Computed values

cubic BaTiO3 (Pm-3m) | PET-OMAD-S (machine-learned potential) | total energy with respect to the Amm2 structure: 5.50 meV atom⁻¹